First-principles data

1. Al3 Li1 (Pm-3m, cubic), Al_{i} center: DFT-r2SCAN (remark: not checked against measurements; its lowest form is Al on Li's site plus Li interstitial; an unusually small prefactor, for which the harmonic approximation is untested) Vineyard attempt frequency 0.086 THz
2. pristine (111) facet of Cu, ordered monolayer of C6H6O (R-OH → RO* + ½ H2, R = phenyl), coverage 4.55 molecules nm⁻², 2 per surface cell: r2SCAN+rVV10 on rev-vdW-DF2 geometries (remark: this kind of calculation missed its lab check; such changes were mostly too negative) work function change upon coating -0.86 eV
3. α-SnO (P4/nmm), Mo on Sn's site, with the pure elements as reservoirs: r2SCAN+rVV10 with HSE06 band edges (remark: an unsure finite-size correction; not checked against measurements) defect formation energy E^f for a mid-gap Fermi level 1.97 eV, defect charge state q (EF at midgap) 1 e
4. H-passivated Si(001)-(2×1), reaction Si2H6(g) + H* → SiH3* + SiH4(g) (exchange with a surface group; the two bonds swap partners) at a surface Ge atom next to Ge, surface supercell of 2.36 nm²: transition-state theory on ωB97M-V//r2SCAN+rVV10 (remark: not checked against measurements) base-10 logarithm of the per-site rate (s⁻¹, per free site) of barrier crossing from the gas at 1 Torr and 400 °C -13.2, base-10 logarithm of the per-site rate (s⁻¹, per free site) of barrier crossing from the gas at 1 Torr and 600 °C -9.4, base-10 logarithm of the per-site rate (s⁻¹, per free site) of barrier crossing from the gas at 1 Torr and 800 °C -7.0, base-10 logarithm of the per-site rate (s⁻¹, per free site) of barrier crossing from the gas at 1 Torr and 1000 °C -5.3, log10 k_ads→TS (k in s⁻¹) at 400 °C -5.9, log10 k_ads→TS (k in s⁻¹) at 600 °C -1.5
5. CH3 adsorbed on Si-terminated C54-TiSi2(111): rev-vdW-DF2 (remark: this method missed its lab check on binding energies) G_ads (harmonic), 10 Pa, 200 °C -0.93 eV, G_ads (harmonic), 10 Pa, 300 °C -0.68 eV, G_ads (harmonic), 10 Pa, 400 °C -0.44 eV
6. P21/c monoclinic phase of HfO2 with Y dopants at 6.25% of cation sites and charge-neutralizing O vacancies at 1.56% of sites, epitaxial constraint: polar phase (111), biaxial strain +3%, orientation of lowest energy for this phase, 1 SQS, Hf30Y2O63: r2SCAN+rVV10 density 9.990 g/cm3, effective polar phonon frequency 330 cm-1
7. HN(CH3)2 adsorbed on Ni/Si-terminated NiSi(111): detailed balance with unit sticking on rev-vdW-DF2 (remark: this method missed its lab check on binding energies) log₁₀ of the desorption rate coefficient in s⁻¹ at 200 °C 1.8, log₁₀ of the desorption rate coefficient in s⁻¹ at 300 °C 4.4, log₁₀ of the desorption rate coefficient in s⁻¹ at 400 °C 6.2
8. amorphous indium gallium oxide with an atomic In:Ga ratio of 3:1, O atom (bonded to 2 In and 1 Ga; to 3 In and 1 Ga without the defect; 2.42 Å from the defect) at an O vacancy holding one H (charge +1; as H on metal; the missing O was bonded to 4 In; nearest metals In at 2.1 Å, In at 2.2 Å, In at 2.3 Å, In at 3.0 Å and Ga at 3.3 Å): HSE06 on r2SCAN geometries (remark: such values missed their lab check; a learned potential made the glass) ¹⁷O quadrupole coupling C_Q (eQV_zz/h) 4.49 MHz
9. dissociation of TaI2* into TaI* and I* on N-terminated ε-TaN(10-11): harmonic transition-state theory on optB88-vdW//rev-vdW-DF2 (remark: the same calculation in rev-vdW-DF2 missed its lab check on barriers) base-10 logarithm of the forward reaction rate constant in s⁻¹ at 200 °C 12.0, base-10 logarithm of the forward reaction rate constant in s⁻¹ at 300 °C 12.1, base-10 logarithm of the forward reaction rate constant in s⁻¹ at 400 °C 12.2, log10 of the reverse reaction rate per site in s⁻¹ at unit coverages and 300 °C 10.0
10. second transition state in the aqueous cleavage of the Ge-H bond of GeF3-H by HF, 3 further explicit waters, etchant at 1 mol/L, associative path; at this point: Ge-F forms and H transfer: ωB97M-V/SMD//B3LYP-D4 WBI(Ge–H_leaving) 0.88, charge of the central Ge in Knizia's intrinsic atomic orbital scheme 1.61 e, IAO charge q(H) of the leaving atom -0.09 e, Wiberg bond index (WBI) for the incipient Ge–F bond 0.09
11. gas-phase dissociation Sn(O)Me⁻ → SnMe⁻ + O: ωB97M-V//ωB97X-D3(BJ) (remark: not checked against measurements) 0 K dissociation energy 5.01 eV
12. an isolated pair of neutral S and Br atoms, lowest electronic state found, relative to the separate atoms: scalar-relativistic PBE0 (remark: not checked against measurements) V(r = 0.5 Å) 1122.2 eV, V(r = 0.6 Å) 622.9 eV, V(r = 0.7 Å) 372.8 eV, V(r = 0.8 Å) 239.0 eV, V(r = 0.9 Å) 158.6 eV, V(r = 1 Å) 105.5 eV